r²SCAN run on interstitial H near the GeO₂/Ge(001) interface, 0.1 Å into the Ge from interface 2, bonded to 1 O at charge +1, bonded to 1 O at charge -1 (remark: one site in one model; one charge is only metastable; the H stays a proton, with its electrons on the stack's own atoms; the same calculation in HSE06 missed its lab check) finished: Fermi energy relative to the Ge VBM at which charge states +1 and 0 are equally stable = 0.65 eV, Fermi energy relative to the Ge VBM at which charge states +1 and -1 are equally stable = 0.31 eV, Fermi energy relative to the Ge VBM at which charge states 0 and -1 are equally stable = -0.04 eV
r²SCAN run on V_O–F complex near the Ge(001)/Al₂O₃ interface, 0.4 Å into the amorphous Al2O3 from interface 1, the upper (001) face of Ge against Al2O3 (remark: one site in one model; a metastable level in HSE06; includes a wider rearrangement of the stack; its depth differs with its charge; the same calculation in HSE06 missed its lab check) finished: Fermi energy relative to the Ge VBM at which charge states 0 and -1 are equally stable = 0.12 eV
TASK run on oxygen vacancy near the interface of germanium (001) with HfO₂, 0.4 Å into the amorphous HfO2 from interface 1, the upper (001) face of Ge against HfO2 (remark: one site in one model; a metastable level in HSE06; includes a wider rearrangement of the stack; the same calculation in HSE06 missed its lab check) finished: Fermi energy relative to the Ge VBM at which charge states -1 and -2 are equally stable = 0.55 eV